First-principles data

Calculations on the gas-phase dissociation Cu(acac)(PH3) → Cu(PH3) + acac (acac: acetylacetonato) with B2GP-PLYP-D3(BJ)//ωB97X-D3(BJ) (remark: not checked against measurements) yield a bond dissociation energy at 0 K of 4.54 eV.
With RPBE//rev-vdW-DF2, we obtain for the reaction Rh(C2H4)(Cp)* → Rh(Cp)* + C2H4* on Si-terminated MnP-type RhSi(011) (axes b < a < c) (remark: this method puts whole depositions too far uphill) a reaction energy (each species adsorbed separately) of -1.12 eV.
With LAK on r2SCAN geometries, we obtain for an O atom (bonded to 3 In and 1 Ga; to 2 In and 1 Ga without the defect; 3.56 Å from the defect) at an O vacancy (charge +2; the missing O was bonded to 2 In, 1 Ga and 1 Zn; nearest metals Zn at 2.0 Å, In at 2.2 Å, Ga at 2.3 Å, In at 2.6 Å and Zn at 3.1 Å) in amorphous InGaZnO_x (In/Ga/Zn molar ratio 4/2/3) (remark: such values missed their lab check; a learned potential made the glass) a quadrupole coupling C_Q of ¹⁷O of 2.08 MHz.
Calculations on the reaction [C4H9O3P]H* + RuO4 → [C4H9O3P]ORuO2(OH)* at a full inhibitor layer of butylphosphonic acid (bound by BuPO3H2 + OH* → PC4H10O3* + H2O; 0.7 per nm²) on SiOCH, modeled as methylated amorphous SiO₂ with 2.8 Si-CH₃ and 1.4 OH per nm² (1.45 nm² cell, gas at 10 Pa) with transition-state theory on ωB97M-V//r2SCAN+rVV10 (remark: not checked against measurements; its electronic state is in doubt; one patch of a glass that a learned potential made; the slab may have a lower form; with estimated vibrations) yield a Arrhenius activation energy of the reaction from the adsorbed state (250 °C) of 0.99 eV, a log10 of the rate constant of the reaction from the adsorbed state in s⁻¹ (250 °C) of 2.9, a log10 of the reverse rate constant in s⁻¹ (250 °C) of -17.6 and a log10 of the reaction probability per collision (250 °C) of -9.8.
With RPBE ΔSCF on r2SCAN+rVV10 geometries, we obtain for a Ru atom (bonded to 4 O) of intact adsorbed RuO4 on Mo(110) with half a monolayer of O adsorbed at three-fold hollows in a (2×1) pattern (coverage 0.89 per nm²) (remark: not checked against measurements; partly dissociated, with a bond stretched by over 18%; at best metastable, as a reacted form is lower; a bond of the surface opens; less sure for a transition metal in a compound) a core-level Ru 3d5/2 binding-energy shift (relative to Ru bonded to 4 O in gaseous RuO4, after adding the adsorbate-free surface's work function) of -8.92 eV.
Calculations on gaseous CrCl3 (name: chromium trichloride) with ωB97M-V//ωB97X-D3(BJ) yield a ground-state spin multiplicity of 4.
Calculations on OBO(ads) on Ir(211) with rev-vdW-DF2 (remark: this method missed its lab check) yield a formation energy (against H2O(g), BH3(g) and H2(g)) of -3.07 eV.
With r2SCAN meta-GGA, we obtain for a peroxo species hosting self-trapped holes (charge state +2) in reduced-density a-InGaZnO₄ (5.53 g/cm³) (on atoms within a few Å of an O site at the top of the valence band, originally bonded to Ga at 1.84 Å, Zn at 1.87 Å, Zn at 1.91 Å) (remark: a learned potential made the glass; not checked against measurements, and a related check on crystals missed; one site in one model; the holes would rather be in the valence band) a transition level below conduction band (+2/0) of 1.51 eV and a transition level above valence band (+2/0) of -0.02 eV.
With transition-state theory on rev-vdW-DF2//r2SCAN+rVV10 (no better than guessing on published processes), we obtain for the initial uptake of tricarbonyl(trimethylenemethane)ruthenium after the inhibitor (dimethylamino)trimethylsilane (100 Pa; a layer with a one-molecule gap in each cell wherever it stays) on pair of bare Co(0001) and, as its reference, amorphous SiO₂ with 4.1 OH/nm² (precursor at 10 Pa) (remark: this method missed its lab check on sticking probabilities; first steps on ideal surfaces, not a film's selectivity; one patch of a glass that a learned potential made; the reference surface relaxed to a lower form; the slab has a lower form; this approach missed its lab check on selectivity; uptake on Co(0001) may be too high; uptake on SiO2 is rough) a log10 of the uptake rate on Co(0001) over that on SiO2 (150 °C) of 20.2.
With r2SCAN meta-GGA, we obtain for the 12 O atoms (those within 4 Å of the defect) at interstitial H (charge -1; as H on metal; nearest metals In at 1.8 Å, In at 2.0 Å, Ga at 2.8 Å, In at 3.0 Å and Ga at 3.7 Å) in a-InGaO (In:Ga = 3:1) (remark: not checked against measurements; a learned potential made the glass; usually not the lowest form at this charge; without the cell's charged background, about 0.2 eV higher per unit of positive charge) a mean initial-state O 1s binding-energy shift (relative to the same atoms without the defect) of -0.19 eV.
With transition-state theory on r2SCAN+rVV10, we obtain for H2 adsorbed on a-Si₃N₄ (4.3 NH₂/nm², 4.3 NH/nm²) after the reaction N-H* + MoO₂Br₂ → N-MoO₂Br* + HBr (1.16 nm² cell) (remark: not checked against measurements; one patch of a glass that a learned potential made; the precursor's own reaction is doubtful; the slab has a lower form) a Arrhenius activation energy of molecular desorption (250 °C) of 0.01 eV, a log10 of the prefactor of molecular desorption in s⁻¹ (250 °C) of 12.8, a log10 of the rate constant of molecular desorption in s⁻¹ (150 °C) of 12.7, a log10 of the rate constant of molecular desorption in s⁻¹ (250 °C) of 12.8, a log10 of the rate constant of molecular desorption in s⁻¹ (350 °C) of 12.8 and a log10 of the rate constant of molecular desorption in s⁻¹ (450 °C) of 12.7.
Calculations on C in an interstitial site at the Al₃Sc(111)–Ru(0001) coincidence boundary (one solute atom per 0.87 nm², matched at 3:13 surface cells, rotated by 16.1°, Ru strained by 2.7% and 2.7%) with RPBE (remark: the same calculation in r2SCAN missed its lab check; an idealized interface, with no sites tried inside the Ru; the conductor would break within itself first) yield a Rice-Wang change in the work of separation per solute atom (negative if embrittling) (solute on the Ru fracture surface) of -0.77 eV.
With PBE0-D3(BJ), we obtain for the gas-phase reaction cyclo[C(CH2CH3)(SiCl3)CHCHCHCH] → cyclo[C(CHCH3)CHCHCHCH] + SiHCl3 a magnitude of the transition state's imaginary frequency of 411 cm-1, a C-H distance in the transition state (breaking bond) of 1.756 Å, a Si-C distance in the transition state (breaking bond) of 2.346 Å and a Si-H distance in the transition state (forming bond) of 1.53 Å.
With PBEsol + Boltzmann transport with a constant mean free path, we obtain for FeB-type TiB (r2SCAN structure, axes b < c < a) (remark: the same calculation in r2SCAN missed its lab check; so anisotropic that a polycrystal's value can lie far from the mean) an apparent carrier density from the size of the mean Hall coefficient at 295 K of 7.18 ×10²² cm⁻³ and a Hall mobility at 295 K per nm of mean free path of 0.832 cm²/(V s).
With r2SCAN on HSE06 geometries, we obtain for the nitrogen interstitial (Nᵢ) in HfZrO₄ in Pc (polar orthorhombic phase, Hf and Zr in alternate (001) planes, charge -2, spin 1/2, about C1 symmetry, nucleus: O with 1 N at 2.05 Å, 3 Zr at 2.12 to 2.75 Å and 1 Hf at 2.14 Å, part of the defect, 2.05 Å from the atom with the most spin) (remark: this charge is never the stable one) a net spin on the atom (in its Voronoi cell) of 0.205 electrons.
Calculations on an isolated pair of neutral Mg and Zn atoms (lowest electronic state found, relative to the separate atoms) with scalar-relativistic Hartree-Fock (remark: not checked against measurements) yield an interaction energy (1.1 Å apart) of 38.84 eV, an interaction energy (1.2 Å apart) of 26.61 eV, an interaction energy (1.3 Å apart) of 18.93 eV, an interaction energy (1.4 Å apart) of 13.89 eV, an interaction energy (1.5 Å apart) of 10.41 eV and an interaction energy (1.6 Å apart) of 7.936 eV.